Calculated properties

Within r²SCAN-D4//ωB97X-D3(BJ), the gas-phase dissociative electron attachment e⁻ + tBuF → CH3CFCH3 + CH3⁻ (parent molecule: tert-butyl fluoride) (remark: not checked against measurements) is found to have a 0 K thermochemical threshold energy of 3.54 eV.
Within PBEsol + non-self-consistent spin-orbit coupling on rescaled r²SCAN geometries, an isolated 0.44 nm thick (11-20) slab of hexagonal tungsten monocarbide (WC) in P-6m2, hexagonal (thickness 3 ML, temperature 300 K, current direction [0001]) (remark: not checked against measurements; functionals differ widely on its moments) is found to have a ballistic conductance per unit width for a Fermi level shift of -0.2 eV of 5.78 G₀/nm, a ballistic conductance per unit width for a Fermi level shift of -0.1 eV of 6.16 G₀/nm, a ballistic conductance per unit width for a Fermi level shift of +0.1 eV of 5.95 G₀/nm and a ballistic conductance per unit width for a Fermi level shift of +0.2 eV of 6.07 G₀/nm.
Within PBEsol + Landauer transport, the Σ7 (321)[-111] symmetric tilt grain boundary in CsCl-type NiAl (remark: the same calculation in r2SCAN missed its lab check on pure metals' clean boundaries) is found to have a specific resistance of 0.711 fΩ m², an average electron reflection coefficient of 42.7 % and a conductance per area from the Landauer formula of 0.6008 ×10¹⁵ S/m².
Within HISS, S on N's site in beta-Si3N4 in P63/m (on the N site with 3 Si neighbours at a mean 1.73 Å, net spin 1 μB at charge 0 and 0 μB at charge -1) (remark: one charge is never the lowest (negative U)) is found to have a mass-weighted atomic displacement between the relaxed 0 and -1 charge states of 2.22 amu^½ Å and a maximum ionic displacement between the 0 and -1 charge states of 0.39 Å.
Within r²SCAN+rVV10//rev-vdW-DF2, the formation of 2 carbon adatoms from surface-bound C2 on the cobalt/silicon-terminated (110) facet of CoSi2 (remark: the same calculation in rev-vdW-DF2 missed its lab check; the surface itself rearranges) is found to have an activation energy (E_a) relative to the adsorbed reactant state of 1.84 eV.
An O atom (bonded to 1 In and 2 Ga at 1.87 to 2.14 Å) in amorphous In-Ga mixed oxide with a molar In-to-Ga ratio of 1:1 (defect-free, melt-quenched sample 3) was studied in LAK on r²SCAN geometries (remark: such values missed their lab check; a learned potential made the glass), where its C_Q(¹⁷O) equals 5.97 MHz.
tetragonal zirconium(IV) oxide (ZrO2) in P42/nmc, tetragonal (tetragonal structure, in shear on (010) along [001], other stresses relaxed) was studied in r2SCAN, where its strain along the plane normal under 5.7% shear equals 0.6 %, its strain along the plane normal under 6.1% shear equals 0.7 % and its strain along the plane normal under 7% shear equals 1.0 %.
O-site vacancy in amorphous quaternary In–Ga–Zn–O, In:Ga:Zn = 2:3:1 (averaged over 3 O sites, each coordinated by 1 In, 2 Ga and 1 Zn) was studied in HSE06 (remark: a learned potential made the glass; not checked against measurements), where its minimum one-hop energy barrier for vacancy migration, charge +2 equals 0.83 eV.
Within LAK, C40 niobium disilicide in P6222, hexagonal (remark: not checked against measurements) is found to have a total Fermi surface area, summed over both spins of 15.1 Å⁻², a ⟨v_F⟩ of 5.07 ×10⁵ m/s and an electronic density of states at the Fermi energy, N(E_F) of 0.321 states/(eV atom).
C15 Bi2Cs (geometry optimized at the r²SCAN level) was studied in r2SCAN (remark: without dispersion, so weakly bound layers or chains may lie too far apart), where its ⟨v_F⟩ equals 11.1 ×10⁵ m/s.
Within HSE06 on r²SCAN+rVV10 geometries, magnesium and hafnium co-doped GaN, rocksalt phase, at 8.33% and 8.33% of the cation sites, respectively (fully relaxed Ga40Mg4Hf4N48 supercell, one special quasi-random structure) (remark: not checked against measurements) is found to have a highest occupied level relative to that of the wurtzite phase, aligned at the anions of 0.13 eV and a ΔCBM vs. wurtzite, anion alignment of -0.54 eV.
Within ωB97M-V//ωB97X-D3(BJ), gaseous CF3CH=CF2 (name: 1,1,3,3,3-pentafluoropropene) is found to have a contribution of carbon 2p atomic orbitals to the molecular orbital holding the excess electron in the relaxed anion of 68 %, a contribution of fluorine 2p atomic orbitals to the molecular orbital holding the excess electron in the relaxed anion of 13 %, a contribution of carbon 2s atomic orbitals to the molecular orbital holding the excess electron in the relaxed anion of 11 %, an excess-electron MO fraction outside the free atoms' occupied AO shells (optimized anion) of 8 % and a √⟨r²⟩ of the excess-electron orbital at the anion's equilibrium structure of 1.7 Å.